DFT results

With r²SCAN, we obtain for U4Ni2C5 in Pmmm a ΔE_f of -0.2 eV per atom.
Calculations on CaZrP2 in R-3m with r²SCAN yield a net magnetic moment μ of 0.0 μB per atom.
Calculations on BaAg2O2 in I4_1/amd with HSE yield a theoretical smallest direct band-gap energy E_g,dir of 3.06 eV.
Calculations on a Sb atom occupying a Cd lattice site (Sb_Cd) in Cd2OS in I-42d with a hydrogen-like model (on r2SCAN's band mass) (remark: a hydrogen-like estimate) yield a donor level below the CBM (HSE06) of 0.01 eV.
With r²SCAN, we obtain for La2Ir2In in C2/c a theoretical density of 10.82 g/cm^3, a signed distance to the hull of all other phases (positive above) of 0 meV per atom, a cohesive energy E_c of 5.69 eV per atom and a density of states at the Fermi energy of 0.58 per eV per atom.
With HSE, we obtain for ZnBe3Te4 in I-42m a theoretical smallest direct band-gap energy E_g,dir of 2.73 eV, a theoretical E_gap with SO coupling of 2.42 eV, a theoretical density of 5.24 g/cm^3 and a signed distance to the hull of all other phases (positive above) of 15 meV per atom.
Calculations on Cu3TiS4 in P-43m with r²SCAN yield a shear modulus of 16 GPa and a Young's modulus of 43 GPa.
With HSE, we obtain for FeVSbO6 in P4_2nm a theoretical smallest direct band-gap energy E_g,dir of 3.11 eV, a theoretical density of 5.69 g/cm^3 and a signed distance to the hull of all other phases (positive above) of 13 meV per atom.
With a search for hops corrected in HSE06 (with a learned potential, which alone relaxed some or all structures), we obtain for Mn2FeCr3O8 in R-3m a HSE06-calculated migration energy E_m of Cu_i along the easiest route of 0.331 eV.
With r²SCAN, we obtain for CaMn3(P2O7)2 in P2_1/c (remark: the magnetic order is undecided) a largest local moment of 4.23 Bohr magnetons, a volume magnetization μ_0M of 0.22 T and an E(lowest non-FM order) − E(FM) of -7 meV per magnetic atom.
With r²SCAN, we obtain for Ca2LaCd3 in Cmmm a ΔE_f of -0.4 eV per atom.
Calculations on HoPdSn in Pnma with r²SCAN (remark: 4f levels left out) yield a theoretical VBM–CBM gap of 0.0 eV.
Calculations on the (110) surface of Al27AsP26 in F-43m with r²SCAN yield an ionization energy of 5.9 eV.
Calculations on BeHgSi2P4 in I-4 with HSE yield a theoretical smallest direct band-gap energy E_g,dir of 2.13 eV, a theoretical E_gap with SO coupling of 1.84 eV, a theoretical density of 4.32 g/cm^3 and a signed distance to the hull of all other phases (positive above) of 38 meV per atom.
With HSE, we obtain for Cu4TiS4 in I-42m a theoretical VBM–CBM gap of 2.4 eV.
With r²SCAN, we obtain for fcc copper a ΔE_f of 0.0 eV per atom.
With r2SCAN+rVV10, we obtain for LaPdGa6 in P4/mmm a shear modulus of 31 GPa and a Young's modulus of 84 GPa.
Calculations on NiVTe2 in Pmna with r²SCAN (remark: another defect is cheaper) yield a minimum site-exchange energy of two unlike atoms of 1.42 eV.
Calculations on a (331)-oriented surface of WMo3 in Fm-3m with DFT-LDA yield a vacuum work function of 4.5 eV.
Calculations on CsBaNbSe4 in P2_1/m with r2SCAN+rVV10 yield a mean atomic volume of 35 Å³/atom.
Calculations on SmMn2Si2 in I4/mmm with r²SCAN yield a theoretical density of 6.04 g/cm^3, a signed distance to the hull of all other phases (positive above) of -60 meV per atom and a density of states at the Fermi energy of 0.67 per eV per atom.
With GGA-PBEsol, we obtain for NiZnSb in F-43m a net magnetic moment μ of 0.0 μB per atom.
With r²SCAN, we obtain for FeIr in Pm-3m a ΔE_f of -0.2 eV per atom.
With r²SCAN, we obtain for La3Pd2Al9 in Imm2 a mean atomic volume of 21 Å³/atom.
Calculations on chalcopyrite-type CuPN2 with HSE yield a theoretical VBM–CBM gap of 3.3 eV.
With r²SCAN, we obtain for Y11RhF36 in P1 a ΔE_f of -4.2 eV per atom.
With r2SCAN+rVV10, we obtain for a (001)-oriented surface of SrAg2GeS4 in I222 a surface formation energy of 0.5 J/m².
With r2SCAN+rVV10, we obtain for a (10-12)-oriented surface of Bi3OSe3 in P6_3/m (remark: perhaps lowered by a distortion) a surface formation energy of 0.4 J/m².
Calculations on Ti3Ni12Ga in P-6m2 with r²SCAN (remark: the magnetic order is undecided) yield a net magnetic moment μ of 0.0 μB per atom.
With r²SCAN, we obtain for Mg in an interstitial position (Mg_i) in HfNbO4 in I4_1md a change in the cell's net magnetic moment due to a single magnesium interstitial of 0.00 Bohr magnetons.
With r2SCAN+rVV10, we obtain for Tl2MnCl4 in P21/m a mean atomic volume of 28 Å³/atom.
Calculations on pseudobrookite Ga2TiO5 with r²SCAN yield a compression modulus of 188 GPa.